Simulation summary

* OH-terminated α-cristobalite SiO2(101) with 4.9 single Si-OH groups per nm², band of the torsion of OH bonded to Si (mixed with the bend of OH bonded to Hf; the lower in wavenumber of 2 such; one mode per cell) at the reacting site after the step Hf-O-H* + InMe3 → Hf-O-InMe2* + CH4 (earlier: HfCl4 binds at O-H and loses Cl as HCl, then H2O replaces the grafted group's Cl with OH, releasing HCl (three times)), 1.6 nm² cell: r²SCAN+rVV10 (remark: the product may have lower forms) share of the named motion in the band 74 %